| Formula | Symmetry | Case | Functional | Remark | Result | measured |
|---|---|---|---|---|---|---|
| Hg₂SnSe₂Te | No. 156 | at 1.5 GPa | DFT (r2SCAN) | - | DOS within ~0.2 eV of E_F 0.237 states/eV per atom | - |
| HfZrTi₃N₅ | No. 44 | - | revPBE | - | DOS within ~0.2 eV of E_F 0.386 states/eV per atom | - |
| Ge₂Si₃ | No. 160 | +2% biaxial strain in the (0001) plane | DFT-PBEsol | - | unit cell dimension c 47.42 Å; mass density 3.509 g/cm^3; mean nearest-neighbor separation 2.390 Å; d_min(Ge–first shell) 2.402 Å; largest Ge–ligand distance in the first coordination shell 2.456 Å; out-of-plane strain normal to (0001) -0.793 % | - |
| Ba₂LaSbO₆ | No. 148 | +2% biaxial strain in the (0001) plane | DFT (r2SCAN) | - | mean atomic volume 16.5 Å³/atom | - |
| TaMoCo₃Ni₃ | No. 6 | -2.25% biaxial strain in the (001) plane, other dimensions held | PET-OMat-S (machine-learned potential) | - | strain energy 21.91 meV atom⁻¹; average in-plane normal stress (+ tensile, − compressive) -13.97 GPa | - |
| Sr2MnFeO6 | Fm-3m | - | optB88-vdW | - | magnetization M 0.66 Bohr magnetons per atom | - |
| BaFCl | No. 216 | at 4 GPa | DFT (LDA) | - | unit cell dimension a 6.578 Å; mass density 4.475 g/cm^3; mean nearest-neighbor separation 2.848 Å; d_min(Ba–first shell) 2.848 Å; largest Ba–ligand distance in the first coordination shell 2.848 Å; volumetric strain -7.006 % | BaFCl (tetragonal, P4/nmm) at ambient pressure: density = 4.51 g/cm³ (291 K) |
| ZrPtS₂Se₂ | No. 6 | - | r2SCAN+D3(BJ) | doubtful | hole conductivity effective mass (directional harmonic mean) 0.622 m0 | - |
| FeMn₃Te₄ | No. 12 | - | MACE-MPA-0 (machine-learned potential) | - | incompressibility 36 GPa | - |
| t-zirconium oxide | - | +3.6% biaxial strain in the (001) plane | DFT-PBE | - | out-of-plane strain normal to (001) -1.216 % | - |
| Ge₃Si₅ | No. 35 | - | DFT (r2SCAN) | - | largest Si–ligand distance in the first coordination shell 2.397 Å | - |
| CdCu5 | P6/mmm | - | PET-OMAD-S (machine-learned potential) | - | ΔH_f 0.09 eV/atom | - |
| rock-salt caesium bromide | No. 225 | -4.5% biaxial strain in the (001) plane | DFT-PBE | - | mass density 3.784 g/cm^3; mean nearest-neighbor separation 3.527 Å; d_min(Cs–first shell) 3.527 Å; largest Cs–ligand distance in the first coordination shell 3.753 Å; out-of-plane strain normal to (001) 1.620 % | unstrained CsBr (cubic, Pm-3m): density = 4400 kg/m³ (298 K) |
| PtSSe | - | 2D slab | DFT-PBE | doubtful | CBM depth below vacuum 4.88 eV | - |
| Sc₃InN₄ | No. 166 | +1.6% biaxial strain in the (0001) plane | DFT-PBE | - | unit cell dimension a 3.291 Å; unit cell dimension c 31.21 Å; mass density 5.201 g/cm^3; mean nearest-neighbor separation 2.289 Å; d_min(N–first shell) 2.268 Å; largest N–ligand distance in the first coordination shell 2.349 Å | - |
| tetragonal barium titanium oxide | No. 99 | +2% biaxial strain in the (001) plane, other dimensions held | hybrid DFT (HSE06) | - | calculated energy gap 3.24 eV | unstrained BaTiO3 (perovskite, P4mm): band gap = 3.3 eV (approximate) |
| Sr₂BiTaO₆ | No. 148 | +2% biaxial strain in the (0001) plane | DFT-PBEsol | - | unit cell dimension a 6.113 Å; unit cell dimension c 13.96 Å; mass density 7.288 g/cm^3; mean nearest-neighbor separation 2.146 Å; d_min(Ta–first shell) 2.006 Å; largest Ta–ligand distance in the first coordination shell 2.006 Å | - |
| Pb₂SnS₂Se | No. 44 | -3% biaxial strain in the (001) plane | DFT-PBEsol | - | strain energy 17.19 meV atom⁻¹; average in-plane normal stress (+ tensile, − compressive) -3.657 GPa | - |
| sodium zinc orthosilicate | No. 7 | +2.4% biaxial strain in the (001) plane, other dimensions held | DFT (r2SCAN) | doubtful | hole conductivity effective mass (directional harmonic mean) 4.671 m0; strain energy 6.972 meV atom⁻¹ | - |
| germanium(II) selenide | - | 2D slab, -1.5% biaxial strain in its plane | PET-OMAD-S (machine-learned potential) | - | lowest zone-center optical phonon frequency (negative if imaginary) 72.97 1/cm | - |
| SnSi₄Ge₅ | No. 160 | -1.6% uniaxial strain along [0001] | DFT-PBE | - | calculated energy gap 0.00 eV | - |
| Ge₄Sn | No. 12 | - | DFT-PBEsol | - | mean distance between the tin site and the 4 closest atoms 2.625 Å | - |
| rock-salt sodium hydride | - | -0.5% biaxial strain in the (001) plane | SevenNet-0 (machine-learned potential) | - | strain energy 0.088 meV atom⁻¹; average in-plane normal stress (+ tensile, − compressive) -0.204 GPa | - |
| TiSiP₂I₂ | No. 6 | - | r2SCAN+D3(BJ) | - | mean atomic volume 26.4 Å³/atom | - |
| Sr₂TiSnO₆ | No. 225 | -1.6% uniaxial strain along [110] | DFT-PBE | - | mass density 5.628 g/cm^3; mean nearest-neighbor separation 2.133 Å; d_min(O–first shell) 1.948 Å; largest O–ligand distance in the first coordination shell 2.068 Å; mean lateral strain ε_lat 0.426 % | - |
| rock-salt tin monophosphide | No. 225 | - | DFT (r2SCAN) | - | incompressibility 82 GPa | - |
| PbSiGe₂ | No. 156 | -3% biaxial strain in the (11-20) plane | DFT-PBEsol | - | unit cell dimension a 4.093 Å; unit cell dimension c 13.45 Å; mass density 6.298 g/cm^3; mean nearest-neighbor separation 2.466 Å; d_min(Pb–first shell) 2.590 Å; largest Pb–ligand distance in the first coordination shell 2.677 Å | - |
| Na₃SI | No. 160 | - | PBEsol+D3 | - | ΔH_f -1.36 eV/atom | - |
| La₄AgAuCu₂Se₈ | No. 3 | +3% uniaxial strain along [010] | DFT-PBEsol | - | largest Cu–ligand distance in the first coordination shell 2.428 Å; mean lateral strain ε_lat -1.026 % | - |
| trimolybdenum phosphide | No. 121 | -2.4% biaxial strain in the (001) plane | DFT (r2SCAN) | - | unit cell dimension a 9.570 Å; unit cell dimension c 4.934 Å; mass density 9.373 g/cm^3; mean nearest-neighbor separation 2.429 Å; d_min(P–first shell) 2.400 Å; largest P–ligand distance in the first coordination shell 2.539 Å | unstrained Mo3P (tetragonal, I-42m): density = 9.14 g/cm³; unstrained Mo3P (α-V3S type, I-42m): a = 9.794, c = 4.827 Å |
| HfVN₂ | No. 123 | - | MACE-MPA-0 (machine-learned potential) | - | lowest zone-center optical phonon frequency (negative if imaginary) 85.50 1/cm | - |
| TiCoGe₂ | No. 31 | - | PET-OMat-S (machine-learned potential) | - | ΔH_f -0.27 eV/atom | - |